Computed values

Formula; Symmetry; Theory; Remark; Result
ScTi₂N₃; P3̄m1; PBEsol; -; "shear modulus 190 GPa; Young's modulus (Y) 462 GPa"
CsSmZnTe₃; Cmcm; HSE06+D3; -; E_form -1.29 eV/atom
K₂Hf₃Se₆; P3̄1m; r2SCAN; -; magnetization M 0.00 μ_B/atom
Tb(SeO3)Cl; Pnma; DD-RSH-CAM; 4f levels left out; calculated band gap energy Eg from DD-RSH-CAM 7.78 eV